Simulation summary

Compound; Space group; System; Method; Result; measured
K3Zn2F7; I4/mmm; -; r2SCAN+rVV10; bulk modulus 67 GPa; -
TaW2BP2; Amm2; -; DFT-PBE; "density 12.67 g/cm³; energy above competing phases 52 meV/atom; cohesive energy 6.89 eV/atom; states at Fermi level 0.36 per eV per atom"; -
Lu3Ir7CuB2; C2; spin-paired calculation; DFT (r2SCAN); "density 16.74 g/cm³; cohesive energy 6.67 eV/atom; states at Fermi level 0.444 per eV per atom"; -
NaMgAlN2; P2/m; -; r2SCANh; magnetic moment 0.00 μB/atom; -
GdRhH3; Pm-3m; -; DFT (r2SCAN); "shear modulus 27 GPa; Young's modulus 76 GPa"; -
Ba3Cr2WO9; R-3m; -; r2SCAN+U+rVV10; formation energy -2.77 eV/atom; -
MnS (manganese(II) sulfide); P4/nmm; -; DFT (r2SCAN); "largest atomic moment 3.99 μB; magnetisation 0.00 T; lead of parallel spins over the best other order -374 meV per magnetic atom"; MnS (α, Fm-3m): ordered moment = 5 μB (for Mn, low temperature, neutron diffraction)
Li2BO2F; Pmc21; -; hybrid DFT (HSE06); volume 9.6 Å³/atom; -
Li2MgZrO4; P2/c; -; DFT (r2SCAN); calculated band gap 5.10 eV; -
LaIrGe; P4/nmm; -; DFT-PBE; magnetic moment 0.00 μB/atom; -
Cs2PbVCl6; Fm-3m; -; DFT-PBE; formation energy -1.55 eV/atom; -
MgWO4 (magnesium tungstate); C2/m; -; DFT-PBE; "density 3.78 g/cm³; energy above competing phases -98 meV/atom; cohesive energy 6.17 eV/atom"; MgWO4 (monoclinic, P2/c): density = 6.8 g/cm³
K3BCl6; C2/m; -; hybrid DFT (HSE06); calculated band gap 4.20 eV; -
NaCoSnO4; P3; -; DFT (r2SCAN); volume 10.5 Å³/atom; -
CsCuMg2Se3; P42/mmc; -; hybrid DFT (HSE06); volume 27.3 Å³/atom; -
2H-lead(II) iodide; P-3m1; -; DFT (r2SCAN); formation energy -0.77 eV/atom; formation enthalpy = -41.85 kcal/mol (CdI2 type, 298 K)
CsLaS2; R-3m; -; DFT-PBE; volume 33.1 Å³/atom; -
Tb2TeO6; P-31m; -; DFT (r2SCAN); volume 13.1 Å³/atom; -
Cs2K2AuSb; P-6m2; -; r2SCAN+rVV10; magnetic moment 0.00 μB/atom; -
NaLiCoS2; P3m1; -; hybrid DFT (HSE06); magnetic moment 0.00 μB/atom; -
RbMnSe2; I-4m2; -; DFT-PBE; magnetic moment 1.00 μB/atom; -
TbZr3NbGa3; C2/m; -; DFT-PBE; formation energy -0.45 eV/atom; -
IrVO4; P-421m; -; r2SCAN+rVV10; magnetic moment 0.00 μB/atom; -
anti-La2O3-type magnesium nitride; -; -; r2SCANh; volume 11.3 Å³/atom; -